Computed values

DD-PBE0 on HSE06 geometries gives N on Si's site in diamond cubic Si (Fd-3m) (charge 0, spin 1/2, about C3v symmetry, nucleus: Si with 4 Si at 2.35 to 2.36 Å, 5.83 Å from the atom with the most spin, mean of 3 alike) (remark: the isotropic part lacks core polarization) an isotropic ²⁹Si hyperfine coupling a of -17.8 MHz and an axial ²⁹Si hyperfine coupling b (A∥ = a + 2b) of -1.97 MHz.